Computed values

1. Ge2SbBiSe5 (P3m1), two-dimensional crystal, 1 layer: r²SCAN+rVV10 (remark: doubtful) ionization potential 5.48 eV